Rb$_{2}$PdMoS$_{4}$ (Fddd) was studied in HSE06, where its calculated minimum direct energy gap equals 1.58 eV and its calculated E$_{gap}$ with SO coupling equals 1.31 eV.

Within r2SCAN+rVV10, SrAu$_{2}$SiTe$_{4}$ (I222) is found to have a calculated minimum direct energy gap of 0.20 eV and a calculated E$_{gap}$ with SO coupling of 0.18 eV.

NaCaHoH$_{6}$ (P$\bar{6}$) was studied in HSE06 (remark: 4f levels left out), where its calculated minimum direct energy gap equals 4.74 eV.

PdGe12Si16P3 (P1) was studied in HSE06, where its calculated minimum direct energy gap equals 0.35 eV.

RbUTaO6 (Imma) was studied in HSE06, where its calculated minimum direct energy gap equals 3.59 eV, its calculated E$_{gap}$ with SO coupling equals 3.18 eV and its calculated minimum direct band gap with spin-orbit coupling equals 3.21 eV.

Within HSE06, BaBe$_{2}$As$_{2}$ (I4/mmm) is found to have a calculated minimum direct energy gap of 0.81 eV, a calculated E$_{gap}$ with SO coupling of 0.56 eV and a calculated minimum direct band gap with spin-orbit coupling of 0.68 eV.

Within HSE06, AgWSbO$_{6}$ (P$\bar{3}$1c) is found to have a calculated minimum direct energy gap of 2.11 eV, a calculated E$_{gap}$ with SO coupling of 1.83 eV and a calculated minimum direct band gap with spin-orbit coupling of 2.06 eV.

Within HSE06, Li$_{3}$CmTe$_{3}$ (R$\bar{3}$) is found to have a calculated minimum direct energy gap of 3.06 eV and a calculated E$_{gap}$ with SO coupling of 2.10 eV.

Within HSE06, NaAgTiCl$_{6}$ (P312) is found to have a calculated minimum direct energy gap of 2.40 eV and a calculated E$_{gap}$ with SO coupling of 2.26 eV.

Within HSE06, C$_{5}$H$_{5}$N$_{5}$O$_{2}$ (P$\bar{1}$) is found to have a calculated minimum direct energy gap of 2.44 eV and a calculated E$_{gap}$ with SO coupling of 2.40 eV.

Within HSE06, EuV2O6(IO3) (Pbcm) is found to have a calculated minimum direct energy gap of 2.71 eV.

Within HSE06, RbTlCoO$_{3}$ (P$\bar{1}$) is found to have a calculated minimum direct energy gap of 1.46 eV and a calculated E$_{gap}$ with SO coupling of 1.43 eV.

Within HSE06, LiTlZrBr$_{6}$ (P$\bar{3}$1c) is found to have a calculated minimum direct energy gap of 3.16 eV, a calculated E$_{gap}$ with SO coupling of 2.90 eV and a calculated minimum direct band gap with spin-orbit coupling of 3.08 eV.

C$_{10}$H$_{10}$Cl$_{4}$I$_{2}$N$_{2}$O$_{2}$U (C2/m) was studied in HSE06, where its calculated minimum direct energy gap equals 3.71 eV, its calculated E$_{gap}$ with SO coupling equals 3.28 eV and its calculated minimum direct band gap with spin-orbit coupling equals 3.32 eV.

K$_{3}$SnTe$_{3}$ (P2$_{1}$/c) was studied in HSE06, where its calculated minimum direct energy gap equals 2.07 eV, its calculated E$_{gap}$ with SO coupling equals 1.92 eV and its calculated minimum direct band gap with spin-orbit coupling equals 1.98 eV.

C$_{8}$H$_{6}$O$_{6}$Pb (P$\bar{1}$) was studied in HSE06, where its calculated minimum direct energy gap equals 3.79 eV, its calculated E$_{gap}$ with SO coupling equals 3.73 eV and its calculated minimum direct band gap with spin-orbit coupling equals 3.77 eV.

Within HSE06, KZnAs (P$\bar{6}$m2) is found to have a calculated minimum direct energy gap of 1.24 eV and a calculated E$_{gap}$ with SO coupling of 1.04 eV.

Within HSE06, Ce$_{3}$GeO$_{8}$ (I$\bar{4}$2m) is found to have a calculated minimum direct energy gap of 3.41 eV, a calculated E$_{gap}$ with SO coupling of 3.26 eV and a calculated minimum direct band gap with spin-orbit coupling of 3.26 eV.

Cs$_{3}$Pb$_{2}$CuF$_{9}$ (C2/m) was studied in HSE06, where its calculated minimum direct energy gap equals 3.67 eV and its calculated E$_{gap}$ with SO coupling equals 3.63 eV.

Y2Bi2O7 (P21) was studied in HSE06, where its calculated minimum direct energy gap equals 2.39 eV, its calculated E$_{gap}$ with SO coupling equals 2.40 eV and its calculated minimum direct band gap with spin-orbit coupling equals 2.41 eV.

Cs$_{2}$UMo$_{3}$O$_{12}$ (P2/c) was studied in HSE06, where its calculated minimum direct energy gap equals 1.02 eV.

Ca$_{3}$SiAs$_{4}$ (Pnma) was studied in HSE06, where its calculated minimum direct energy gap equals 1.74 eV and its calculated E$_{gap}$ with SO coupling equals 1.73 eV.

CsNa2LiCl4 (Cmcm) was studied in HSE06, where its calculated minimum direct energy gap equals 6.53 eV and its calculated E$_{gap}$ with SO coupling equals 6.50 eV.

RbNaSiF6 (P312) was studied in HSE06, where its calculated minimum direct energy gap equals 9.05 eV and its calculated E$_{gap}$ with SO coupling equals 9.01 eV.